First-principles data

[RPBE//rev-vdW-DF2] surface reaction N₂H₄(ads) → 2 NH₂(ads) on Ir(111) with 3.1 preadsorbed acetylacetonate ligands per nm², 1.61 nm² cell, acac: acetylacetonate (remark: not checked against measurements; the layer rearranges into a higher form than its reference, and a lower one may exist; the layer rearranges into a lower form than its reference; the layer has a lower arrangement that the search missed; the search may have missed a lower arrangement of the layer): reaction energy with each species adsorbed separately = -0.05 eV
[binary-encounter-Bethe (BEB) theory on G0W0 levels//ωB97X-D3(BJ)] gaseous SiEtCl3, name: trichloro(ethyl)silane (remark: not checked against measurements): total electron-impact ionization cross section at 12 eV = 0.0774 Å², total electron-impact ionization cross section at 15 eV = 1.99 Å², total electron-impact ionization cross section at 20 eV = 6.53 Å², total electron-impact ionization cross section at 30 eV = 12.8 Å², total electron-impact ionization cross section at 50 eV = 17.8 Å², total electron-impact ionization cross section at 70 eV = 18.6 Å²
[ωB97X-D3(BJ)] the gas-phase protolysis SnCl4 + CH3SH → Sn(CH3S)Cl3 + HCl: first reactant's reacting Sn–Cl bond length = 2.28 angstrom, first-reactant Mayer bond order for the Sn–Cl bond that undergoes reaction = 1.04, net charge on the Sn atom in reactant 1 by Hirshfeld partitioning = 0.56 e, reacting H-S bond distance in reactant 2 = 1.34 angstrom, H-S Mayer BO (reacting bond, reactant 2) = 0.98
[r²SCAN molecular dynamics] bare monoclinic HfO₂(001) in a rearranged form, one impact of a neutral 25 eV Ar atom, θ = 0°, aim point 0.1 Å from the topmost Hf atom, impact parameters 1.72 Å to O at the top and 0.10 Å to Hf at 0.9 Å below the top, T = 0 K, depth positive below the host's topmost atom and negative above (remark: one trajectory, not a mean): projectile nearest-neighbour distance after 39.9 fs = 2.25 angstrom, projectile nearest-neighbour distance after 48.6 fs = 2.85 angstrom, projectile nearest-neighbour distance after 57.1 fs = 3.35 angstrom, projectile nearest-neighbour distance after 65.6 fs = 3.83 angstrom
[r²SCAN] near-interfacial nitrogen vacancy in the Al₂SiO₅/GaN(0001) system, interface 2: N-polar GaN(0001̄) against Al₂SiO₅, site 3.5 Å into GaN with 4 Ga neighbours (remark: one site in one model; shallow levels aren't counted): q(EF = E_VBM), GaN = 3 e, favored charge state under n-type-limit conditions, EF = EC of GaN = 1 e
[r²SCAN] amorphous gallium-zinc oxide (1:5 Ga:Zn), Zn atom (bonded to 4 O; to 5 O without the defect; 2.26 Å from the defect) at interstitial H (charge -1; as a hydroxyl; nearest metals Zn at 2.3 Å, Zn at 2.3 Å, Zn at 2.4 Å, Zn at 2.6 Å and Zn at 2.9 Å) (remark: such values missed their lab check; a learned potential made the glass; it may ionize in a larger cell; metals trap two of the electrons, and in HSE06 such forms are almost never as stable as charge +1; includes a lasting rearrangement of the glass): C_Q (e²qQ/h) of ⁶⁷Zn = 20.4 MHz, η (EFG) = 0.46
[HSE06 on r²SCAN geometries] amorphous indium-gallium oxide (2:1 In:Ga), H atom (neighbours Ga at 1.58 Å (which has 3 O), In at 2.44 Å (5 O); nearest O at 2.70 and 2.74 Å) at an O vacancy holding one H (charge +1; as H on metal; the missing O was bonded to 1 In and 2 Ga; nearest metals Ga at 1.9 Å, Ga at 2.5 Å, In at 2.6 Å, In at 2.9 Å and Ga at 3.6 Å) (remark: such values missed their lab check, which had only other elements; a learned potential made the glass): ²H QCC (C_Q) = 0.072 MHz, η (EFG) = 0.18
[RPBE on r²SCAN geometries] hexagonal TiB₂ (space group P6/mmm), solute Cr atoms, Δμi ≤ 0 and vacancy E_f ≥ 0 as the only bounds on the rich limits, no limits from other compounds (remark: not checked against measurements; may not be converged with the cell's size; this route is in doubt): activation energy for interstitial diffusion at equilibrium under Ti-rich conditions, referenced to the most stable site = 7.26 eV, activation energy for interstitial diffusion at equilibrium under B-rich conditions, referenced to the most stable site = 10.37 eV
[transition-state theory on r²SCAN+rVV10] clean β2(2×4)-reconstructed GaAs(001), reaction AsH2C(CH3)3(g) → AsHC(CH3)3* + H* (dissociative adsorption) at the two atoms of one dimer (bare As and bare As), topmost dimer, cell area 2.55 nm² (remark: this method missed its lab check on barriers; a higher saddle may lie on the way; the adsorbed state is at another site): log10 of the surface reaction rate constant in s⁻¹, starting from the adsorbed state, at 400 °C = -6.8, log10 of the surface reaction rate constant in s⁻¹, starting from the adsorbed state, at 550 °C = -3.1, log10 of the surface reaction rate constant in s⁻¹, starting from the adsorbed state, at 700 °C = -0.5
[r²SCAN] amorphous multicomponent oxide with In, Ga and Zn cations in a mole ratio of 1:4:1, O atom (bonded to 1 In, 2 Ga and 1 Zn; to 2 Ga and 1 Zn without the defect; 2.54 Å from the defect) at an O vacancy (charge 0; the missing O was bonded to 1 In and 2 Ga; nearest metals Ga at 1.3 Å, In at 1.9 Å, Ga at 2.0 Å, Zn at 3.3 Å and Ga at 3.4 Å) (remark: such values missed their lab check; a learned potential made the glass): ¹⁷O quadrupolar coupling constant C_Q = -3.54 MHz, η (EFG) = 0.78
[PBEsol ΔSCF on r²SCAN geometries] 2H-AlN, Be atom occupying an Al lattice site paired with a H interstitial, charge 0, atom: N with 1 H at 1.02 Å and 3 Al at 1.89 Å, 1.0 Å from the defect (remark: such values missed their lab check): N 1s XPS chemical shift relative to the defect-free host = 0.87 eV
[r²SCAN+rVV10//rev-vdW-DF2] CH₂CHCH₂-precovered Mo(321) (2.7 CH₂CHCH₂ per nm²) with adsorbed H₂, 1.11 nm² surface supercell (remark: the same calculation in rev-vdW-DF2 missed its lab check on clean surfaces; it may split as it lands): change in E_ads with respect to the pristine surface (positive = less strongly bound) = 0.28 eV
[rev-vdW-DF2 with HSE06 band edges] cubic La₂O₃, Sn atom occupying a La lattice site, 8a site, 6-fold coordinated by O, average neighbour distance 2.45 Å, with elemental reservoirs (remark: not checked against measurements): formation energy ΔEf with the Fermi level at the center of the bandgap = 5.24 eV, thermodynamically stable charge state at EF = E_VBM + Eg/2 = 1 e
[transition-state theory with Eckart tunneling on r²SCAN-D4//ωB97X-D3(BJ)] vapor-phase ligand-exchange reaction of Ti(N(CH₃)₂)4 with BCl₃ to Ti(N(CH₃)₂)3Cl + BCl₂N(CH₃)₂ (remark: not checked against measurements; in ωB97M-V at 300 °C it's limited by collisions, so only an upper bound; overstated, as the saddle lies below the reactants): log10 rate constant (cm3 molecule-1 s-1, 100 °C, high-P limit) = -9.6, log10 rate constant (cm3 molecule-1 s-1, 200 °C, high-P limit) = -9.5, log10 rate constant (cm3 molecule-1 s-1, 300 °C, high-P limit) = -9.5, log10 rate constant (cm3 molecule-1 s-1, 400 °C, high-P limit) = -9.5
[r²SCAN+rVV10] α-cristobalite SiO₂(101) with a single-silanol density of 4.9 nm⁻², band of the O-H stretch of weakly hydrogen-bonded OH bonded to Si (the higher in wavenumber of 2 such; 2 modes per cell) at the reacting site before the step O-H* + SiH3(NiPr2) → O-SiH3* + HNiPr2, 1.6 nm² supercell (remark: such values missed their lab check in r2SCAN+rVV10; rough for a hydrogen-bonded group): Morse estimate of the anharmonic vibrational wave number = 3582 cm-1
[HSE06] 4H-SiC (space group P63mc), Si on C's site next to interstitial F, on the quasi-cubic site of C, net spin 1 μB at charge +2 and 0 μB at charge +1, in a metastable form at charge +2 (remark: one charge is never the lowest (negative U)): ΔQ (+2/+1) = 1.30 amu^½ Å, maximum ionic displacement between the +2 and +1 charge states = 0.18 angstrom